Formula, Case, Theory, Remark, Result
trivalent silicon defect bonded to three oxygen atoms near the SiO₂/Si(001) interface in model 2, "2.6 Å into the amorphous SiO2 from interface 1, total charge 0, reaction: Si-H + NH3 → Si-NH2 + H2", RPBE + transition-state theory with a kT/h prefactor, one path at one site in one model; not checked against measurements, log10(kf/s⁻¹) with zero-point energy correction at 125 °C -15.2; log10(kf/s⁻¹) with zero-point energy correction at 400 °C -3.5; zero-point-corrected log10 of the reverse reaction rate in s⁻¹ at 125 °C -16.8; zero-point-corrected log10 of the reverse reaction rate in s⁻¹ at 400 °C -4.4
Si dangling orbital (•Si≡Ge2O) in the near-interface region of HfO₂/SiO₂ on (001)-oriented Si₀.₇₅Ge₀.₂₅ strained to the Si lattice, "0.4 Å into the Si0.75Ge0.25 from interface 4, the lower (001) face of Si0.75Ge0.25 against SiO2, total charge 0, reaction: Si-H → bare Si + H in a nearby bond", RPBE + transition-state theory with a kT/h prefactor, one path at one site in one model; the bonds that change differ from those named; the same calculation in HSE06 missed its lab check, log10(kf/s⁻¹) with zero-point energy correction at 125 °C -18.9; log10(kf/s⁻¹) with zero-point energy correction at 400 °C -5.7; zero-point-corrected log10 of the reverse reaction rate in s⁻¹ at 125 °C 0.4; zero-point-corrected log10 of the reverse reaction rate in s⁻¹ at 400 °C 5.7
"O vacancy near the interface of SiO₂ on 4H-SiC, polar (0001)/(000-1) faces", "0.9 Å into the amorphous SiO2 from interface 1, the Si face, (0001), of 4H-SiC against SiO2, total charge 0, reaction: Si-Si + H2 → Si-H + H-Si", HISS + transition-state theory with a kT/h prefactor, one path at one site in one model; may include a change elsewhere in the stack; not checked against measurements, log10(kf/s⁻¹) with zero-point energy correction at 125 °C -7.0; log10(kf/s⁻¹) with zero-point energy correction at 400 °C 1.4; zero-point-corrected log10 of the reverse reaction rate in s⁻¹ at 125 °C -20.9; zero-point-corrected log10 of the reverse reaction rate in s⁻¹ at 400 °C -6.9
regular hafnium-oxygen bond near the interface of amorphous HfO₂ on amorphous SiO₂, "2.1 Å into the amorphous HfO2 from interface 1, total charge 0, reaction: among the atoms of Hf-O + H2O, a step that breaks Hf-O, Hf-O, Hf-O and O-H and forms Hf-O, Hf-O, Hf-O, Hf-O, Hf-O and O-H", r2SCAN + transition-state theory with a kT/h prefactor, one path at one site in one model; a more direct path may be much lower; not checked against measurements, log10(kf/s⁻¹) with zero-point energy correction at 125 °C -14.1; log10(kf/s⁻¹) with zero-point energy correction at 400 °C -2.8; zero-point-corrected log10 of the reverse reaction rate in s⁻¹ at 125 °C 4.4; zero-point-corrected log10 of the reverse reaction rate in s⁻¹ at 400 °C 8.1
V_O defect in the interface region of GeO₂ on Ge(001), "0.6 Å into the amorphous GeO2 from interface 1, total charge 0, reaction: Ge-Ge + H2O → Ge-OH + H-Ge", HSE06 + transition-state theory with a kT/h prefactor, one path at one site in one model; an end point may not be fully relaxed; may include a change elsewhere in the stack; not checked against measurements, log10(kf/s⁻¹) with zero-point energy correction at 125 °C 7.8; log10(kf/s⁻¹) with zero-point energy correction at 400 °C 10.1; zero-point-corrected log10 of the reverse reaction rate in s⁻¹ at 125 °C -0.6; zero-point-corrected log10 of the reverse reaction rate in s⁻¹ at 400 °C 5.2
regular gallium-oxygen bond near the interface of amorphous Al₂O₃ on amorphous InGa₃Zn₂O₈, "0.9 Å into the amorphous InGa3Zn2O8 from interface 2, total charge 0, reaction: Ga-O + H2O → Ga-OH + H-O", HISS + transition-state theory with a kT/h prefactor, one path at one site in one model; the reactants have a lower arrangement; not checked against measurements, log10(kf/s⁻¹) with zero-point energy correction at 125 °C 10.9; log10(kf/s⁻¹) with zero-point energy correction at 400 °C 12.0
SiO2 on Si0.75Ge0.25(001) strained to Si, "Si dangling bond (backed by two Si and one Ge, a centre of the Pb family) near the interface, 0.9 Å into the Si0.75Ge0.25 from interface 1, total charge 0, reaction: Si• + HF → Si-F + H", r2SCAN + transition-state theory with a kT/h prefactor, "one path at one site in one model; the released atom ends up bonded, not free; not checked against measurements", log10(kf/s⁻¹) with zero-point energy correction at 125 °C -3.0; log10(kf/s⁻¹) with zero-point energy correction at 400 °C 3.7
V_O near the interfaces of SiO₂ on polar-terminated GaN, "6.1 Å into the amorphous SiO2 from interface 1, the Ga face, (0001), of GaN against SiO2, total charge 0, reaction: Si-Si + H2O → Si-OH + H-Si", HISS + transition-state theory with a kT/h prefactor, one path at one site in one model; may include a change elsewhere in the stack; not checked against measurements, log10(kf/s⁻¹) with zero-point energy correction at 125 °C 1.7; log10(kf/s⁻¹) with zero-point energy correction at 400 °C 6.5; zero-point-corrected log10 of the reverse reaction rate in s⁻¹ at 125 °C -35.3; zero-point-corrected log10 of the reverse reaction rate in s⁻¹ at 400 °C -15.4